DFT results

gas-phase DEA reaction CrO₂I₂ + e⁻ → CrO₂I⁻ + I
functional: PBE0-D3(BJ)//ωB97X-D3(BJ)
remark: not checked against measurements; the double hybrid and the other functionals disagree
thermochemical threshold energy at 0 K: -1.86 eV